First-principles data

PBE0-D3(BJ)/SMD//B3LYP-D4 with no outer waters predicts that the ligand exchange reaction [Co(NH$_{3}$)$_{2}$(H$_{2}$O)$_{4}$]²⁺ + NH$_{3}$ → [Co(NH$_{3}$)$_{3}$(H$_{2}$O)$_{3}$]²⁺ + H$_{2}$O in water (remark: the same calculation in ωB97M-V/SMD missed its lab check; the method's mean absolute error on like measurements is 8.8 log units) has a log K for binding at 25 °C of 4.3.
r2SCAN on PBEsol geometries predicts that randomly placed interstitial H atoms in NiSi (Pnma) (12.0 per 100 lattice sites) has a DOS at E$_{F}$ of 0.28 states/(eV atom).
PBEsol ΔSCF on r2SCAN+rVV10 geometries predicts that a surface O atom (bonded to Si, and to Si of the adsorbate; 0.8 Å below the adsorbate-free surface's top heavy atom) beside reacted Si2H6 (split into H5Si2 (on O) and H (on Si)) on dried amorphous SiO$_{2}$ substrate with exposed, strained silicon sites and 1.4 × 10¹⁴ free OH groups per cm² (θ = 0.69 nm⁻²) (remark: its lab check passed, but had no case like this; one small patch, and a learned potential made the glass; the surface is metastable, as it has a lower form; other products may be lower) has an O 1s core ionization energy (relative to the vacuum level of the surface with no adsorbate, calibrated using one experimental peak) of 537.63 eV and an O 1s BE shift from the substrate signal of -0.55 eV.
PBEsol + Kubo-Greenwood gives randomly distributed Pt vacancies in PtSi (Pnma) (12.0 defects per 100 lattice sites, i.e. 24% of the Pt sublattice, static lattice, directionally averaged) (remark: not checked against measurements; the perfect host distorts too; part may come from the host's own distortion; a cell changed shape, which a film might not allow) a residual electrical resistivity of 197 uOhm cm and a specific residual resistivity of the defects ρ$_{0}$/c of 16 μΩ cm per % of sites.
LDA predicts that layered hexagonal phase of Al$_{0.67}$Sc$_{0.33}$N with hafnium on 12.5% of the cation sites and a compensating cation-vacancy concentration of 4.17% of those sites, constrained to stay flat (no applied stress, one SQS realization with cell contents Al$_{24}$Sc$_{16}$Hf$_{6}$N$_{48}$) (remark: the same calculation in HSE06 missed its lab check) has a calculated band gap (counting any defect levels) of 1.17 eV.
r2SCAN gives S on O's site in rutile GeO2 (P42/mnm) a distance between S and its nearest neighbor O in the +2 charge state of 1.70 Å, a Δr(S) from the lattice site, q = +2 of 0.63 Å, a distance between S and its nearest neighbor Ge in the +1 charge state of 2.15 Å, a Δr(S) from the lattice site, q = +1 of 0.10 Å, a distance between S and its nearest neighbor Ge in the 0 charge state of 2.11 Å and a Δr(S) from the lattice site, q = 0 of 0.36 Å.
rev-vdW-DF2//r2SCAN+rVV10 predicts that a neutral Sn atom on Si's site in H-terminated Si(110) (1.25 nm² supercell) (remark: r2SCAN+rVV10 missed its lab check) has a segregation energy from the sixth atomic layer to the top atomic layer (negative if favourable) of 0.02 eV, a segregation energy from the sixth atomic layer to the second atomic layer (negative if favourable) of -0.11 eV, a segregation energy from the sixth atomic layer to the third atomic layer (negative if favourable) of -0.02 eV and a segregation energy from the sixth atomic layer to the fourth atomic layer (negative if favourable) of -0.01 eV.
HSE06 on r2SCAN geometries gives a Zn atom (bonded to 4 O; to 5 O without the defect; 3.41 Å from the defect) at interstitial H (charge -1; as a hydroxyl; nearest metals Zn at 2.4 Å, Ga at 2.4 Å, Ga at 2.5 Å, Ga at 2.6 Å and In at 2.7 Å) in InGaZnO$_{4}$ in a low-density amorphous state at 5.53 g/cm³ (remark: such values missed their lab check; a learned potential made the glass; metals trap two of the electrons, and in HSE06 such forms are almost never as stable as charge +1; includes a lasting rearrangement of the glass) a QCC C_Q for Zn-67 of -19.2 MHz.
PBEsol + Landauer transport predicts that O at the Σ11 (113)[1-10] symmetric tilt grain boundary in bcc Mo (interstitial, 1.01 solute atoms per nm²) (remark: the same calculation in r2SCAN missed its lab check on pure metals' clean boundaries; may not be converged) has a solute-induced increase in specific grain boundary resistance of 0.084 fΩ m², a RA of 0.900 fΩ m², a mean electron reflection probability of 53.1 % and a G/A (Landauer) of 0.5904 ×10¹⁵ S/m².
r2SCAN with HSE06 band edges predicts that Co on Ge's site in diamond-cubic Ge (Fd-3m) (remark: an unsure finite-size correction; spin-orbit coupling matters here, and is left out; less sure for a partly filled d or f shell; this method missed its lab check) has a trap level E$_{t}$ − E$_{v}$ (0/-1) of 0.22 eV and a trap depth E$_{c}$ − E$_{t}$ (0/-1) of 0.54 eV. As measured, Ge (Fd-3m) has a defect level above the valence band of 0.25 eV (for Co, acceptor, first level) and a defect level below the conduction band of 0.3 eV (for Co, acceptor).
RPBE + Boltzmann transport gives L10 PtZn (remark: the same calculation in r2SCAN missed its lab check) an a-axis phonon-limited resistivity at 673 K of 9.77 uOhm cm, a ρ$_{c}$(673 K), phonon-limited of 6.22 uOhm cm and an average electrical resistivity over crystal directions at 673 K, phonon scattering only of 8.21 uOhm cm.
ωB97M-V//ωB97X-D3(BJ) predicts that the gas-phase dissociative electron attachment e⁻ + nHexNH2 → NH2CH2CH2CH2CH2⁻ + C2H5 (parent molecule: hexylamine) (remark: not checked against measurements) has a thermodynamic threshold energy at 0 K of 3.49 eV.
rev-vdW-DF2 gives MeSH adsorbed on W(110), with half a layer of O in threefold hollows (2×1) (coverage 0.88 per nm², reacted: split into CH3S (on W) and H (on W), 1 S-H bond opened) (remark: not checked against measurements; other products may be lower) an adsorption energy with surface reaction, referenced to the gas-phase molecule (exothermic negative) of -2.24 eV.
ωB97M-V/SMD//B3LYP-D4 gives aqueous-phase scission of the silicon–oxygen bond in SiF$_{3}$-OSiH$_{3}$ (a molecular model for SiO$_{2}$) by the NH$_{2}$O⁻ ion (explicit solvation by 3 further H2O, 1 mol dm⁻³ etchant, by an associative mechanism) (remark: this method missed its lab check) a gas-phase electronic term ΔE‡_gas of the Gibbs energy of activation at 25 °C of 92.1 kJ/mol, an implicit-solvent correction to the activation free energy at 25 °C of -15.9 kJ/mol, a zero-point energy contribution to the Gibbs free energy of activation at 25 °C of -15.2 kJ/mol, a ΔH$_{therm}$ contribution to ΔG‡(25 °C) of 1.5 kJ/mol and an entropy term (-TΔS) of the free energy barrier at 25 °C of -4.3 kJ/mol.
harmonic transition-state theory on rev-vdW-DF2 predicts that dissociation of adsorbed Al(C$_{2}$H$_{5}$)Br into Al(C$_{2}$H$_{5}$)* and Br* on Al-terminated Al$_{3}$Ti(110) (remark: this method missed its lab check on barriers) has a log10 k$_{f}$(200 °C) in s⁻¹ of 10.9, a log10 k$_{f}$(300 °C) in s⁻¹ of 11.2, a log10 k$_{f}$(400 °C) in s⁻¹ of 11.3 and a log10 of the backward rate constant in site⁻¹ s⁻¹ at 300 °C and unit coverages of 12.5.
ωB97X-D3(BJ) gives gaseous [(AlBr3)2]⁺ (doublet, cation of: aluminium tribromide dimer) an Al–Al interatomic distance of 3.043 Å and a smallest Al–Br separation of 2.185 Å.